Calculated properties

| formula | space group | case | theory | remark | result |
|---|---|---|---|---|---|
| FeIn2SnO6 | Ibca | interstitial O | r2SCAN+U | - | O binding energy (one added atom) 0.55 eV; relaxation volume Ω_rel of an interstitial oxygen atom 2.1 Å3; O-induced change in net cell magnetic moment (one atom added) 0.00 μ_B; unsigned volume change induced by one extra oxygen atom 2.1 Å3 |
| Ba₁₀(AsO₄)₆(O₂) | P3̄ | - | DFT (r2SCAN) | - | shear modulus μ 26 GPa; Young's modulus 68 GPa |
| molybdenum nitride Mo₅N₆ | P6₃/mcm | - | DFT (r2SCAN) | - | calculated density 8.16 g/cc; cohesive energy of the solid 5.64 eV per atom; total DOS at the Fermi energy 0.05 per eV per atom |
| intermetallic Ti₄Au₂Al₃ | I4/mmm | - | DFT (r2SCAN) | - | volume 16.4 A^3/atom |
| CsLiNi₁₂Sb₂O₁₈ | C2/m | - | r2SCAN+U | - | mean surface energy of the equilibrium morphology 0.65 J m-2; surface area fraction of the dominant form on the equilibrium crystal shape 64 %; flatness of the equilibrium crystal shape 3.34; crystal elongation from the Wulff construction 1.09; sphericity Ψ of the equilibrium particle shape 0.69; formation energy of a 5 nm nanoparticle -1.311 eV per atom |
| HfTiNbSnB5 | P-6m2 | - | DFT (r2SCAN) | - | mean surface energy of the equilibrium morphology 0.61 J m-2; surface area fraction of the dominant form on the equilibrium crystal shape 83 %; flatness of the equilibrium crystal shape 10.44; crystal elongation from the Wulff construction 1 |
| scandium hafnium tantalum silicide Sc₂Hf₂TaSi₃ | Cmcm | - | DFT (PBEsol) | - | shear modulus μ 80 GPa; Young's modulus 201 GPa |
| indium titanium nitride In₂Ti₄N₃ | R3̄m | - | DFT (LDA) | - | B0 180 GPa |
| MnCo4Ge6 | I-42m | - | DFT (r2SCAN) | the magnetic order is undecided | largest local moment 4.27 μ_B; net magnetization 0.37 T; absolute DOS spin polarization at EF 0.00 %; energy gain of the FM state over the most stable alternative spin configuration 4 meV per magnetic atom |
| calcium chloride CaCl₂ | Pa3̄ | - | r2SCAN+rVV10 | - | magnetization M 0.00 μB/atom |
| intermetallic LaCo₂Al₂ (001) surface | P4/nmm | - | DFT (r2SCAN) | - | WF 2.43 eV |
| Ga₃AsTe₂Se | Pmm2 | - | r2SCAN+rVV10 | - | calculated density 5.41 g/cc; cohesive energy of the solid 3.29 eV per atom |
| Ba2ZrNbO6 | R-3 | - | DFT (r2SCAN) | - | B0 117 GPa |
| TbGa3 | P63/mmc | (10-10) surface | DFT (r2SCAN) | - | surface formation energy 1.03 J m-2 |
| LaPrHo₂Sb₂Se₂ | I4/mmm | face: (0 0 1) | DFT (r2SCAN) | - | mean surface energy of the equilibrium morphology 0.55 J m-2; flatness of the equilibrium crystal shape 1.08; crystal elongation from the Wulff construction 1; sphericity Ψ of the equilibrium particle shape 0.81; formation energy of a 5 nm nanoparticle -1.609 eV per atom; A({001})/A_total from the Wulff construction 35 % |
| Ti5Nb4Pt6B18 | R-3m | - | DFT (r2SCAN) | - | calculated density 9.69 g/cc; energy relative to competing phases 76 meV atom⁻¹; cohesive energy of the solid 6.68 eV per atom; total DOS at the Fermi energy 0.30 per eV per atom |